Crystal  Space group  System  Method  Remark  Result  experiment
Na2SiTeO6  R3  -  r2SCAN+D3(BJ)  -  softest optical mode frequency at q = 0 (negative if unstable) 201.5 cm-1; mean high-frequency relative permittivity 2.980; directionally averaged long-wavelength refractive index 1.726; n_e − n_o -0.189  -
zinc tantalate (ZnTa2O6)  C2/m  at the lattice parameters of CdTa2O6  HSE06 hybrid DFT  -  computed smallest direct gap 5.754 eV  unstrained ZnTa2O6 (Pbcn): band gap 4.36 eV
CdPbGeO4  Pmc21  -  LAK  -  density of states within about 0.4 eV of the Fermi energy 0.099 states/eV per atom  -
ordered Sc0.5Al0.5N  Pmmn  +3% uniaxial strain parallel to [100]  BLYP  -  strain energy E_s 11.25 meV per atom; tension-positive uniaxial stress 11.47 GPa  -
ordered Ba0.25Sr0.5Ca0.25S  P2/m  -  DFT (PBEsol)  -  volume 26.9 Å^3/atom  -
MgSi2O5  Cmcm  -  DFT (PBEsol)  -  volume 9.5 Å^3/atom  -
SrAlGaB2O7  R3  +3% biaxial strain in the (0001) plane  optB88-vdW  -  computed smallest direct gap 3.998 eV  -
MgZn2Se3  P3m1  -  rSCAN  -  formation energy from the elements -1.04 eV atom⁻¹  -
Ca2PbBr6  C2/m  +1.2% (001) biaxial strain  rVV10  without LO-TO splitting  highest Γ-point phonon frequency 219 cm-1  -
ordered CaAg3Al0.5Ga1.5  P-6m2  -  DFT (PBEsol)  without LO-TO splitting  highest Γ-point phonon frequency 303 cm-1  -
Sr2PtPd3  R-3m  -0.8% (10-10) biaxial strain  PET-MAD-S 1.6 (machine-learned potential)  without LO-TO splitting  highest Γ-point phonon frequency 213 cm-1  -
Sn2GeSi  P3m1  -  r2SCAN meta-GGA  -  density of states within about 0.2 eV of the Fermi energy 0.143 states/eV per atom  -